First-principles data

At the rVV10 level, a two-dimensional crystal of NiO₂ shows a calculated minimum direct energy gap of 1.488 eV. According to rVV10, a two-dimensional crystal of PbZnSeTe (two layers, turned 180°, Se over a hollow) has a calculated minimum direct energy gap of 0.944 eV. According to HSE06+D3, a sheet of Sb2SSe2 (two layers, parallel, Se over S) has a calculated minimum direct energy gap of 0.717 eV and a binding energy per unit area between the two layers of 0.232 J m⁻². At the HSE06+D3 level, a two-dimensional crystal of BSe (two layers, parallel, Se over Se) shows a calculated minimum direct energy gap of 4.047 eV and a binding energy per unit area between the two layers of 0.171 J m⁻².